Computed values

| formula | space group | case | measured | theory | result |
|---|---|---|---|---|---|
| PdCrO4 | Cmmm | - | - | r2SCAN | density 6.17 g/cm³; energy above competing phases 35 meV/atom; cohesive energy 4.44 eV/atom |
| Zr5Pb3O | P63/mcm | - | - | PBEsol | density 10.10 g/cm³; energy above competing phases 27 meV/atom; states at Fermi level 0.51 per eV per atom |
| half-Heusler LiMgP | - | - | - | r2SCAN+rVV10 | density 1.94 g/cm³; energy above competing phases -91 meV/atom; cohesive energy 3.22 eV/atom |
| CaPtSb | Pnma | - | - | r2SCAN+rVV10 | density 8.97 g/cm³; energy above competing phases -80 meV/atom; cohesive energy 4.79 eV/atom; states at Fermi level 0.42 per eV per atom |
| Tb11Ni4Zn9 | Cmmm | - | - | r2SCAN | density 8.49 g/cm³; energy above competing phases 3 meV/atom; states at Fermi level 0.66 per eV per atom |
| Ca3YNi8 | R3m | - | - | r2SCAN | density 6.24 g/cm³; energy above competing phases 22 meV/atom; cohesive energy 4.15 eV/atom; states at Fermi level 0.94 per eV per atom |
| AgIn2Te3I | Cm | - | - | r2SCAN+rVV10 | density 5.56 g/cm³; energy above competing phases 19 meV/atom; cohesive energy 2.88 eV/atom |
| L10 MnIr | P4/mmm | - | - | r2SCAN | density 15.14 g/cm³; energy above competing phases -132 meV/atom; cohesive energy 5.65 eV/atom; states at Fermi level 0.47 per eV per atom |
| MgNiAs2O6 | P1 | - | - | r2SCAN+U | density 4.46 g/cm³; energy above competing phases 59 meV/atom |
| Cu2CoSiO5 | C2/m | - | - | r2SCAN+U | density 4.59 g/cm³; energy above competing phases 36 meV/atom |
| La16Al13 | P-62m | - | - | PBEsol | density 5.49 g/cm³; energy above competing phases 16 meV/atom; states at Fermi level 0.73 per eV per atom |
| Cu2AlBS4 | I-4 | - | - | r2SCAN+rVV10 | density 3.80 g/cm³; energy above competing phases 12 meV/atom; cohesive energy 4.53 eV/atom |
| NbVCr | Imma | - | - | r2SCAN | density 7.51 g/cm³; energy above competing phases 23 meV/atom; cohesive energy 4.87 eV/atom; states at Fermi level 0.45 per eV per atom |
| orthorhombic Cd2SnO4 | - | - | - | r2SCAN+rVV10 | density 7.70 g/cm³; energy above competing phases -18 meV/atom; cohesive energy 4.12 eV/atom |
| RbGe3As3 | Pnma | - | - | r2SCAN+rVV10 | density 4.80 g/cm³; energy above competing phases -10 meV/atom; cohesive energy 3.43 eV/atom |
| fcc Ni | - | NM calculation | Ni (cubic, Fm-3m): density 8.9 g/cm³ (293 K) | r2SCAN | density 9.33 g/cm³; states at Fermi level 3.423 per eV per atom |
| zincblende ZnS | F-43m | - | density 4.079 g/cm³ (cubic, single crystal, 302 K), cohesive energy 609 kJ/mol (zinc blende) | r2SCAN | density 4.14 g/cm³; energy above competing phases -599 meV/atom; cohesive energy 3.19 eV/atom |
| Bi2Sn3Te6 | R-3m | - | - | r2SCAN+rVV10 | density 7.00 g/cm³; energy above competing phases 3 meV/atom; cohesive energy 3.05 eV/atom |
| Ni6GaSn | P4/mmm | - | - | r2SCAN | density 9.49 g/cm³; energy above competing phases 9 meV/atom; cohesive energy 4.45 eV/atom; states at Fermi level 0.42 per eV per atom |
| La6CoIn2 | P-62m | - | - | r2SCAN | density 6.73 g/cm³ |
| AgInI4 | P2/c | - | - | r2SCAN+rVV10 | density 5.69 g/cm³; energy above competing phases 46 meV/atom; cohesive energy 2.39 eV/atom |
| Ti4CrCuGe5 | I222 | - | - | r2SCAN | density 6.67 g/cm³; energy above competing phases 55 meV/atom; cohesive energy 4.58 eV/atom; states at Fermi level 0.60 per eV per atom |
| Nb4FeP | P4/mcc | - | - | r2SCAN | density 8.02 g/cm³; energy above competing phases 131 meV/atom; cohesive energy 5.99 eV/atom; states at Fermi level 0.80 per eV per atom |
| α-SnS | Pnma | - | density 5.197 g/cm³ (herzenbergite, calculated from X-ray cell), cohesive energy 682 kJ/mol, or 3.53 eV per atom (heats of formation) | r2SCAN+rVV10 | density 5.08 g/cm³; energy above competing phases -91 meV/atom; cohesive energy 3.77 eV/atom |
| Ba2CeMnO5 | P21/c | - | - | r2SCAN+U | density 5.79 g/cm³; energy above competing phases 22 meV/atom |
| CrF3 | Imma | - | CrF3 (R-3c): density 3.8 g/cm³ (288 to 298 K) | r2SCAN+U | density 3.62 g/cm³; energy above competing phases 12 meV/atom |
| Zr6PtBi2 | P-62m | - | - | r2SCAN | density 9.40 g/cm³; energy above competing phases -55 meV/atom; cohesive energy 5.54 eV/atom; states at Fermi level 0.63 per eV per atom |
| Y3ZnIn2 | P4/mmm | - | - | r2SCAN | density 6.18 g/cm³; energy above competing phases 25 meV/atom; cohesive energy 3.66 eV/atom; states at Fermi level 0.53 per eV per atom |
| PS2 | P21 | - | - | r2SCAN+rVV10 | density 2.37 g/cm³; energy above competing phases 98 meV/atom; cohesive energy 3.35 eV/atom |
| CsBeAsO4 | Pna21 | - | - | r2SCAN | density 4.34 g/cm³; energy above competing phases -50 meV/atom; cohesive energy 4.77 eV/atom |
| orthorhombic LaGaO3 | Pnma | - | density 7.208 g/cm³ (perovskite, from unit-cell volume) | r2SCAN | density 7.21 g/cm³; energy above competing phases -16 meV/atom; cohesive energy 6.02 eV/atom |
| SrB2C2 | I4/mcm | - | - | r2SCAN | density 3.73 g/cm³; energy above competing phases -33 meV/atom; cohesive energy 6.26 eV/atom |